DFT results

Calculations on a (110)-oriented tetragonal Al3Rh surface (P4/mmm) (6.0 Å film) with WC yield a density of states within about 0.2 eV of the Fermi energy of 0.643 states/eV per atom. Calculations on the (010) surface of Fe2Co (Fmmm) (7.9 Å film) with PET-OMat-S (machine-learned potential) yield an E_surf of 2.39 J/m^2. Calculations on a (001)-oriented B1 InN surface (13.9 Å film) with PBEsol (remark: doubtful) yield an electron work function of 4.32 eV. Calculations on the point defect Pb_Ga (site 1 of 2) in defect chalcopyrite Ga2Te4Zn (1 in 10) with MACE-MPA-0 (machine-learned potential) yield a substitution energy E_sub of 0.92 eV. Calculations on a (11-20)-oriented rhombohedral As4Ga3In2P surface (R3m) (6.1 Å film) with r2SCAN yield an EA of 4.60 eV. With PBEsol+D3(BJ), we obtain for Pb3C2Ge (P3m1) a density of states within about 0.2 eV of the Fermi energy of 0.221 states/eV per atom. Calculations on monoclinic In6S3SeTe2 (Cm) with PBE+D3(BJ) (remark: doubtful: the gap is so narrow that the bands may be inverted) yield a me* of 0.08 m_0. Calculations on a sheet of ZrWS4 with PBEsol yield an a-axis lattice constant of 3.370 Å, a unit-cell edge length b of 5.866 Å, an average distance from each atom to its closest neighbor of 2.444 Å, a geometric thickness (center to center of the outermost atoms) of 3.092 Å and a mean bond length at the W site for 6-fold coordination of 2.430 Å. With RPBE, we obtain for a (010)-oriented monoclinic AuCoSe4 surface (P21/c) (6.0 Å film) (remark: doubtful) a density of states within about 0.2 eV of the Fermi energy of 0.545 states/eV per atom. Calculations on N substituting for O (next to 1 Hf and 1 Zr) in HfZr3O8 (I-42m) (1 in 16) with HSE06@PBE (remark: doubtful) yield a net spin magnetisation per cell of 1 Bohr magnetons. Calculations on a (100)-oriented monoclinic CNa4O6Zr surface (C2) (9.3 Å film) with LDA yield an IP of 4.68 eV. With PET-MAD-S 1.6 (machine-learned potential), we obtain for HfZr (P-6m2) a mean atomic volume of 23.0 Å3/atom. With PBEsol, we obtain for a (110)-oriented zinc-blende BiGa surface (F-43m) (9.0 Å film) an EA of 4.00 eV. Calculations on a (010)-oriented monoclinic AlN2Sc surface (C2/m) (7.6 Å film) with PBEsol yield an E_surf of 2.94 J/m^2. With PBE, we obtain for the point defect Sn_In in hexagonal AlGaIn2O6 (P-6m2) (1 in 6) a substitution energy E_sub of 0.95 eV. With PBE, we obtain for a (001)-oriented NaCl-type BiSc surface (9.0 Å film) an electron work function of 3.99 eV. With PBE, we obtain for a (110)-oriented CsCl-type AlNi surface (6.1 Å film) a density of states within about 0.2 eV of the Fermi energy of 0.503 states/eV per atom. Calculations on the point defect V_Te^{0} (next to 1 Mg and 3 Zn) in monoclinic Cd2MgTe5Zn2 (Cm) (30-atom cell, from the pure elements) with PBEsol yield a ΔEf of 3.23 eV. Calculations on a thin film exposing the (10-10) face of PtSn (about 7 Å thick, with Ge for the outermost Sn) with LDA yield a density of states within about 0.2 eV of the Fermi energy of 0.445 states/eV per atom. With PBE, we obtain for a (001)-oriented monoclinic GeSiW surface (C2/m) (6.1 Å film) a density of states within about 0.2 eV of the Fermi energy of 0.655 states/eV per atom. Calculations on a thin film exposing the (0001) face of Sb (about 15 Å thick, with Sn for the outermost Sb) with PBEsol yield an electron work function of 4.62 eV. With r2SCAN, we obtain for tetragonal H6PrY (P4/mmm) a net spin moment of 0.26 μB per atom. Calculations on the point defect Sb_S in trigonal Cd2STe (P3m1) (under +3% of biaxial strain in the (0001) plane (on the ordered crystal's own axes), 16.7% Sb) with HSE06+D3(BJ) (remark: doubtful) yield a net spin magnetisation per cell of 0.499 Bohr magnetons and a largest single-site spin moment (m_max) of 0.061 Bohr magnetons. With RPBE, we obtain for a (110)-oriented orthorhombic BaF4Zn surface (Cmc21) (4.0 Å film) a computed minimum direct band gap of 5.741 eV.